PBEsol on r2SCAN+rVV10 geometries run on perovskite-type NaTaO3, (110) film at -2% biaxial strain, space group Pnma, pseudocubic axes a ≤ b (remark: not checked against measurements) finished: average oxygen Born charge along a = -3.09 e, site-averaged b-axis Born effective charge of oxygen = -3.09 e, site-averaged BEC of O along c = -3.10 e
PBEsol on r2SCAN+rVV10 geometries run on Ruddlesden-Popper Ca4Ti3O10, (001) film at +2% biaxial strain, space group Pc, the ideal Ruddlesden-Popper cell's axes a ≤ b (remark: not checked against measurements; the Ruddlesden-Popper cell can't hold tilts that may lower it) finished: average oxygen Born charge along a = -2.83 e, site-averaged b-axis Born effective charge of oxygen = -2.83 e, site-averaged BEC of O along c = -2.82 e
PBEsol on r2SCAN+rVV10 geometries run on perovskite SrZrO3 with 1 Al for Zr and 1 Ta for Zr in 8 formula units, lowest arrangement found, stress-free, space group P-1, pseudocubic axes a ≤ b ≤ c (remark: not checked against measurements) finished: average oxygen Born charge along a = -2.76 e, site-averaged b-axis Born effective charge of oxygen = -2.76 e, site-averaged BEC of O along c = -2.75 e
PBEsol on r2SCAN+rVV10 geometries run on perovskite BaZrO3 with 1 Ba for Zr and 1 O vacancy in 8 formula units, lowest arrangement found, stress-free, space group P1, pseudocubic axes a ≤ b ≤ c (remark: not checked against measurements) finished: average oxygen Born charge along a = -2.76 e, site-averaged b-axis Born effective charge of oxygen = -2.86 e, site-averaged BEC of O along c = -2.86 e
PBEsol on r2SCAN+rVV10 geometries run on rock-salt MgO with 4 Y for Mg and 2 Mg vacancies in 16 formula units, lowest arrangement found, stress-free, space group C2, pseudocubic axes a ≤ b ≤ c (remark: not checked against measurements) finished: average oxygen Born charge along a = -2.19 e, site-averaged b-axis Born effective charge of oxygen = -2.19 e, site-averaged BEC of O along c = -2.19 e
PBEsol on r2SCAN+rVV10 geometries run on MgO/ZnO superlattice (rock salt, (110) orientation), 2 and 1 cation planes in turn, stress-free, space group Immm, pseudocubic axes a ≤ b (remark: not checked against measurements) finished: average oxygen Born charge along a = -2.10 e, site-averaged b-axis Born effective charge of oxygen = -2.10 e, site-averaged BEC of O along c = -2.11 e
PBEsol on r2SCAN+rVV10 geometries run on (Ca, Zr) co-substituted perovskite SrTiO3 (6 Ca on Sr sites and 6 Zr on Ti sites per 8 formula units), one quasi-random cell, stress-free, space group P1, pseudocubic axes a ≤ b ≤ c (remark: not checked against measurements) finished: average oxygen Born charge along a = -2.79 e, site-averaged b-axis Born effective charge of oxygen = -2.82 e, site-averaged BEC of O along c = -2.75 e